{"compound": "Ca₂Se₃Sr", "space_group": "P-3m1, #164", "method": "r2SCAN meta-GGA", "density [g/cm³]": 4.035, "mean distance to the nearest neighbour [Å]": 3.010, "lattice constant a [Å]": 4.281, "lattice constant c [Å]": 10.49, "mean distance from the Se site to its 6 nearest neighbours [Å]": 3.029}
{"compound": "Mg₄PbS₂Se₂Te", "space_group": "Cm, #8", "method": "DFT (PBEsol)", "density [g/cm³]": 4.905, "mean distance to the nearest neighbour [Å]": 2.632, "lattice constant a [Å]": 12.89, "lattice constant b [Å]": 3.913, "lattice constant c [Å]": 9.994, "β of the conventional cell [°]": 118.5}
{"compound": "AlGaIn₂S₄", "space_group": "I-4, #82", "method": "HSE06 hybrid DFT", "density [g/cm³]": 3.755, "mean distance to the nearest neighbour [Å]": 2.486, "lattice constant a [Å]": 6.907, "lattice constant c [Å]": 8.427, "mean distance from the S site to its 2 nearest neighbours [Å]": 2.276}
{"compound": "Al₅PtRh₄", "space_group": "P4/mmm, #123", "method": "r2SCAN meta-GGA", "density [g/cm³]": 9.145, "mean distance to the nearest neighbour [Å]": 2.587, "lattice constant a [Å]": 2.952, "lattice constant c [Å]": 15.45, "mean distance from the Rh site to its 14 nearest neighbours [Å]": 2.756}
{"compound": "CuNO₃", "space_group": "R-3c, #167", "method": "DFT (PBEsol)", "density [g/cm³]": 4.269, "mean distance to the nearest neighbour [Å]": 1.449, "lattice constant a [Å]": 4.664, "lattice constant c [Å]": 15.55, "mean distance from the Cu site to its 6 nearest neighbours [Å]": 2.147}
{"compound": "B₂Rh₂Y", "space_group": "Fddd, #70", "method": "r2SCAN meta-GGA", "density [g/cm³]": 7.373, "mean distance to the nearest neighbour [Å]": 2.202, "lattice constant a [Å]": 6.182, "lattice constant b [Å]": 9.145, "lattice constant c [Å]": 10.08, "mean distance from the Y site to its 18 nearest neighbours [Å]": 3.189}
{"compound": "Ca2WO5", "space_group": "C2/c", "method": "DFT (PBEsol)", "density [g/cm³]": 5.494, "mean distance to the nearest neighbour [Å]": 1.997, "lattice constant a [Å]": 10.98, "lattice constant b [Å]": 5.375, "lattice constant c [Å]": 7.501, "β of the conventional cell [°]": 110.0}
{"compound": "CuMgN", "space_group": "P4₂/mmc, #131", "method": "r2SCAN meta-GGA", "density [g/cm³]": 4.598, "mean distance to the nearest neighbour [Å]": 1.957, "lattice constant a [Å]": 3.576, "lattice constant c [Å]": 5.754, "mean distance from the Mg site to its 4 nearest neighbours [Å]": 2.295}
{"compound": "Ru5PdSi4", "space_group": "P4/mmm", "method": "r2SCAN meta-GGA", "density [g/cm³]": 9.399, "mean distance to the nearest neighbour [Å]": 2.497, "lattice constant a [Å]": 2.888, "lattice constant c [Å]": 15.34, "mean distance from the Pd site to its 8 nearest neighbours [Å]": 2.796}
{"compound": "CrTa₂", "space_group": "P4/nmm, #129", "method": "r2SCAN meta-GGA", "density [g/cm³]": 14.41, "mean distance to the nearest neighbour [Å]": 2.704, "lattice constant a [Å]": 3.122, "lattice constant c [Å]": 9.784, "mean distance from the Cr site to its 14 nearest neighbours [Å]": 2.843}
{"compound": "PSTe", "space_group": "C2/m, #12", "method": "DFT (PBEsol)", "density [g/cm³]": 4.498, "mean distance to the nearest neighbour [Å]": 2.303, "lattice constant a [Å]": 13.98, "lattice constant b [Å]": 3.668, "lattice constant c [Å]": 6.055, "β of the conventional cell [°]": 115.0}
{"compound": "Mg₅S₂Se₃", "space_group": "Imm2, #44", "method": "r2SCAN meta-GGA", "density [g/cm³]": 2.831, "mean distance to the nearest neighbour [Å]": 2.492, "lattice constant a [Å]": 4.124, "lattice constant b [Å]": 20.63, "lattice constant c [Å]": 5.828, "mean distance from the Mg site to its 4 nearest neighbours [Å]": 2.526}
{"compound": "GeP", "space_group": "P-6m2, #187", "lab value": "GeP (tetragonal high-pressure phase (distorted NaCl), quenched, I4mm): density = 4.9 g/cm³ (X-ray density)", "method": "rev-vdW-DF2", "density [g/cm³]": 4.850, "mean distance to the nearest neighbour [Å]": 2.622, "lattice constant a [Å]": 3.503, "lattice constant c [Å]": 3.337, "shortest distance from Ge to another atom [Å]": 2.622}
{"compound": "HfTe", "space_group": "P-6m2, #187", "method": "r2SCAN meta-GGA", "density [g/cm³]": 10.88, "mean distance to the nearest neighbour [Å]": 2.893, "lattice constant a [Å]": 3.746, "lattice constant c [Å]": 3.842, "mean distance from the Hf site to its 6 nearest neighbours [Å]": 2.893}
{"compound": "Be3PbS3Se", "space_group": "P3m1", "method": "HSE06 hybrid DFT", "density [g/cm³]": 4.529, "mean distance to the nearest neighbour [Å]": 2.225, "lattice constant a [Å]": 3.596, "lattice constant c [Å]": 13.41, "mean distance from the Pb site to its 4 nearest neighbours [Å]": 2.795}
{"compound": "O₆SbYZn₂", "space_group": "R3, #146", "method": "r2SCAN meta-GGA", "density [g/cm³]": 6.102, "mean distance to the nearest neighbour [Å]": 2.004, "lattice constant a [Å]": 5.339, "lattice constant c [Å]": 14.46, "mean distance from the Zn site to its 3 nearest neighbours [Å]": 1.982}
{"compound": "BrCa₃Cl₂Sb", "space_group": "P4/mmm, #123", "method": "r2SCAN meta-GGA", "density [g/cm³]": 3.016, "mean distance to the nearest neighbour [Å]": 2.973, "lattice constant a [Å]": 6.038, "lattice constant c [Å]": 5.931, "mean distance from Br to its 4 nearest neighbours [Å]": 3.019, "mean distance from Cl to its 4 nearest neighbours [Å]": 2.992}
{"compound": "La₂O₆ScY", "space_group": "R3, #146", "method": "r2SCAN meta-GGA", "density [g/cm³]": 5.554, "mean distance to the nearest neighbour [Å]": 2.201, "lattice constant a [Å]": 5.851, "lattice constant c [Å]": 15.36, "mean distance from Sc to its 6 nearest neighbours [Å]": 2.156, "mean distance from Y to its 6 nearest neighbours [Å]": 2.288}
{"compound": "B₆Mo₂Nb₃W", "space_group": "C2, #5", "method": "r2SCAN meta-GGA", "density [g/cm³]": 9.194, "mean distance to the nearest neighbour [Å]": 2.111, "lattice constant a [Å]": 7.028, "lattice constant b [Å]": 8.596, "lattice constant c [Å]": 4.490, "β of the conventional cell [°]": 106.7}
{"compound": "PbZnSSe", "space_group": "P3m1", "method": "r2SCAN meta-GGA", "density [g/cm³]": 6.240, "mean distance to the nearest neighbour [Å]": 2.480, "lattice constant a [Å]": 4.085, "lattice constant c [Å]": 7.065, "mean distance from the Zn site to its 4 nearest neighbours [Å]": 2.460}
{"compound": "Al₅Co₄InNi₂", "space_group": "I4/mmm, #139", "method": "r2SCAN meta-GGA", "density [g/cm³]": 6.928, "mean distance to the nearest neighbour [Å]": 2.469, "lattice constant a [Å]": 4.037, "lattice constant c [Å]": 17.73, "mean distance from Al to its 8 nearest neighbours [Å]": 2.487, "mean distance from In to its 8 nearest neighbours [Å]": 2.582}
{"compound": "Li₂S₃SeSnZn", "space_group": "P1, #1", "method": "r2SCAN meta-GGA", "density [g/cm³]": 3.496, "mean distance to the nearest neighbour [Å]": 2.386, "lattice constant a [Å]": 5.677, "lattice constant b [Å]": 5.735, "lattice constant c [Å]": 6.753, "mean distance from the Li site to its 4 nearest neighbours [Å]": 2.466}
{"compound": "CdPbP2", "space_group": "I-42d", "method": "r2SCAN meta-GGA", "density [g/cm³]": 5.848, "mean distance to the nearest neighbour [Å]": 2.590, "lattice constant a [Å]": 6.016, "lattice constant c [Å]": 11.97, "mean distance from the Pb site to its 4 nearest neighbours [Å]": 2.623}
{"compound": "SrMg2O3", "space_group": "Immm", "method": "DFT (PBEsol)", "density [g/cm³]": 4.194, "mean distance to the nearest neighbour [Å]": 2.123, "lattice constant a [Å]": 3.334, "lattice constant b [Å]": 4.140, "lattice constant c [Å]": 10.57, "mean distance from the Sr site to its 8 nearest neighbours [Å]": 2.673}